crystal; symmetry; functional; result
IrCuSi₂; P2₁/m; r2SCAN; E_form -0.3 eV atom⁻¹
Li₃₁Mg₈Mn₇N₂₈; P1; r²SCANh; E_form -0.6 eV atom⁻¹
Nb₆C; P1̄; r2SCAN; E_form -0.2 eV atom⁻¹
ferric oxide; P6̄m2; r²SCAN+U, by a search for non-collinear orders; M_tot (noncollinear) 0.00 μB per formula unit